When GaAlSbAs [R3m] is calculated with LDA, the average volume per atom is 25.1 Å3/atom.

We ran GGA-PBEsol on the (10-10) surface of NiPt [R-3m] (6.2 Å film) and found that its density of electronic states g(E) within roughly 0.2 eV on either side of the Fermi level is 1.672 states/eV per atom, its spin polarisation of the electronic states near the Fermi level is -53.90 % and its largest atomic spin magnetic moment is 0.845 μ_B.

When the (101) surface of NiIn2 [I4/mcm] (4.2 Å film) is calculated with r²SCAN (remark: doubtful: it includes the strain energy of another functional's geometry), the surface energy γ is 0.83 J/m2.

When a neutral vacant Sb site (Va_Sb) (site 3 of 3) in ordered InAs0.25Sb0.75 [No. 160] (32-atom cell) is calculated with GGA-PBEsol (remark: doubtful), the density of electronic states g(E) within roughly 0.4 eV on either side of the Fermi level is 0.151 states/eV per atom.

We ran RPBE on a (100)-oriented surface of AlCu3In2O6 [No. 12] (10.1 Å film) and found that its calculated Eg (direct) is 0.802 eV.

When a (11-20) slab of NTa (about 10 Å thick, with W for the outermost Ta) is calculated with LDA, the density of electronic states g(E) within roughly 0.2 eV on either side of the Fermi level is 0.407 states/eV per atom.

We ran GGA-PBEsol on substitutional Ta on the Ti site (Ta_Ti) in NiSi2Ti [No. 123] (1 in 8) and found that its ΔE_sub is 0.94 eV.

When a neutral vacant As site (Va_As) in ordered GaAs0.75P0.25 [No. 215] (32-atom cell) is calculated with PBE+D3 (remark: doubtful), the net spin magnetisation per cell is 0.000 μ_B and the largest atomic spin magnetic moment is 0.000 μ_B.

When a (010)-oriented surface of BrCuTe2 [No. 14] (7.2 Å film) is calculated with MACE-MPA-0 (machine-learned potential), the surface energy γ is 0.18 J/m2.

We ran r²SCAN on AsGa6PSb4 [No. 8] and found that its calculated electronic band gap is 0.44 eV.

We ran GGA-PBEsol on substitutional Al on the Zn site (Al_Zn) (site 3 of 3) in ordered Mg0.5Zn0.5O [No. 5] (1 in 9) and found that its ΔE_sub is -2.54 eV.

We ran LDA on a (11-20)-oriented surface of ilmenite-type AsLiO3 (9.6 Å film) and found that its mean distance to the closest neighbouring atom is 1.815 Å, its film thickness t from the outermost nuclear positions is 9.543 Å and its shortest nearest-neighbor distance is 1.664 Å.

We ran GGA-PBEsol on a neutral Te antisite on the Mg site (Te_Mg) in Mg3O6Te [No. 148] (40-atom cell) and found that its calculated max. energy gap near EF is 2.000 eV and its calculated E_LUMO − E_HOMO is 0.621 eV.

We ran GGA-PBEsol on a neutral In vacancy (site 2 of 2) in InAl2N3 [P3m1] (36-atom cell) (remark: doubtful: the moment doesn't fit the electron count, so bands are partly filled on this k-mesh) and found that its calculated max. energy gap near EF is 0.610 eV and its calculated E_LUMO − E_HOMO is 0.000 eV.

We ran GGA-PBEsol on CaIn2La [No. 139] and found that its calculated electronic band gap is 0.00 eV.

When sinoite (N2OSi2) is calculated with r²SCAN, the bulk modulus B is 136 GPa.

We ran GGA-PBE on a neutral vacant N site (Va_N) (next to 1 Al, 2 Ga and 1 In) in AlGa2In3N6 [No. 8] (36-atom cell) and found that its mean outward displacement of first-shell atoms from the defect site is 0.179 Å and its maximum displacement of a host atom from its unrelaxed position is 0.826 Å.

We ran GGA-PBEsol on a (010)-oriented surface of Br4InRb [No. 14] (7.2 Å film) and found that its IP is 6.48 eV.

When CSi3 [No. 8] is calculated with GGA-PBEsol, the average volume per atom is 14.3 Å3/atom.

We ran r²SCAN on substitutional Ge on the As site (Ge_As) (site 1 of 2) in β-AsPd2 (11.1% Ge) and found that its density of electronic states g(E) within roughly 0.4 eV on either side of the Fermi level is 0.475 states/eV per atom.

We ran r²SCAN on Th3Rh3Al2Ga [Amm2] and found that its E_f is -0.96 eV atom⁻¹.

We ran GGA-PBEsol on a (100)-oriented surface of NbO4Y [No. 4] (5.2 Å film) (remark: doubtful: it includes the strain energy of another functional's geometry) and found that its surface energy γ is 0.99 J/m2.

We ran PBEsol+D3(BJ) on substitutional P on the S site (P_S) (site 2 of 2) in SSeSn [No. 156] (1 in 8) (remark: doubtful: it includes the strain energy of another functional's geometry) and found that its ΔE_sub is 1.80 eV.

We ran GGA-PBEsol on a neutral Mg-on-Si antisite in chalcopyrite MgSiAs2 [I-42d] (32-atom cell, from the pure elements) (remark: doubtful) and found that its ΔEf is 1.30 eV.